Calculated properties

| Compound | Symmetry | Theory | Remark | Result |
|---|---|---|---|---|
| AlHg$_{3}$O$_{2}$F$_{6}$ | No. 166 | r2SCAN+rVV10 | - | cell volume per atom 12.9 Å³ per atom |
| LiF$_{3}$ | No. 119 | PBE | - | magnetic moment 0.00 μ_B/atom |
| In$_{2}$CuPtMg$_{2}$ | No. 22 | PBE | - | ρ 7.65 g/cc; energy relative to competing phases 24 meV atom⁻¹; cohesive energy 3.12 eV/atom; Fermi-level density of states 0.37 per eV per atom |
| Co$_{2}$Ag$_{3}$F$_{7}$ | No. 12 | r2SCAN+U | - | largest atom-resolved magnetic moment 2.63 μ_B; μ$_{0M}$ 0.00 T; energetic preference for ferromagnetism over the lowest-lying alternative ordering -6 meV per magnetic atom |
| Hf$_{2}$SrRaO$_{6}$ | No. 123 | r2SCAN | - | cell volume per atom 14.5 Å³ per atom |
| Bi$_{3}$Tm$_{2}$Tl$_{5}$Te$_{10}$ | No. 63 | HSE06 | 4f levels left out | calculated band gap E$_{g}$ 0.81 eV |
| HfAsTe | No. 71 | r2SCAN | - | shear modulus 50.4 GPa; E 122 GPa |
| MnH3P2O8 | P-1 | r2SCAN+U+rVV10 | - | formation energy -1.90 eV/atom |